According to DFT (r2SCAN), the Co-Ni-Cu compound CoNi2Cu (#47) has a magnetic moment per atom of 0.80 μB per atom.

According to DFT (r2SCAN), TiAuZnAl (Pmmm) has a magnetic moment per atom of 0.00 μB per atom.

At the DFT (r2SCAN) level, Y3Co7Si2 (R-3m) shows a magnetic moment per atom of 0.00 μB per atom.

At the r2SCAN+rVV10 level, K2YPuTe4 (potassium yttrium plutonium telluride) (#10) shows a magnetic moment per atom of 0.00 μB per atom.

According to r2SCAN+U, AcNiPuO6 (actinium nickel plutonium oxide) (#149) has a magnetic moment per atom of 0.00 μB per atom.

According to DFT (r2SCAN), UCr4C4 (I4/m) has a magnetic moment per atom of 0.00 μB per atom.

At the r2SCAN+rVV10 level, Rb2Ag2PaTe4 (rubidium silver protactinium telluride) (#12) shows a magnetic moment per atom of 0.00 μB per atom.

According to DFT (r2SCAN), MgCoIn (Pmmm) has a magnetic moment per atom of 0.00 μB per atom.

At the r2SCAN+rVV10 level, C32H28Br2CuN4 (P-1) shows a magnetic moment per atom of 0.01 μB per atom.

At the DFT (r2SCAN) level, Co3P2 (cobalt phosphide) (#115) shows a magnetic moment per atom of 0.04 μB per atom.

According to DFT (r2SCAN), BiPdF6 (Fm-3m) has a magnetic moment per atom of 0.12 μB per atom.

At the DFT (r2SCAN) level, Cu3TaNbO8 (copper tantalum niobium oxide) (#1) shows a magnetic moment per atom of 0.00 μB per atom.

According to r2SCAN+U, FeBiSbO6 (#147) has a magnetic moment per atom of 0.00 μB per atom.

According to r2SCAN+U, K2Cu3CoF12 (P-1) has a magnetic moment per atom of 0.11 μB per atom.

According to DFT (r2SCAN), La5AgSi3 (lanthanum silver silicide) (#189) has a magnetic moment per atom of 0.20 μB per atom.

According to DFT (r2SCAN), CoHf6N4 (cobalt hafnium nitride) (#63) has a magnetic moment per atom of 0.00 μB per atom.